Formula & Method & Remark & Result \\
\hline
amorphous Ge50Se38Te12 & r²SCAN+rVV10 & a learned potential made the glass & volumetric mass density 4.963 g/cm3; Young's modulus 29.6 GPa; average number of nearest neighbors per atom 2.97; mean bond length 2.539 Å; ΔE$_{form}$ -0.0647 eV per atom \\
amorphous Lu50La39Al11 oxide & r²SCAN+rVV10 & a learned potential made the glass & volumetric mass density 7.408 g/cm3; Young's modulus 108 GPa; average cation coordination 5.97; mean bond length 2.294 Å; ΔE$_{form}$ -3.66 eV per atom \\